- La2Tc3O9 in P-3c1: hybrid DFT (HSE06) theoretical bandgap 2.7 eV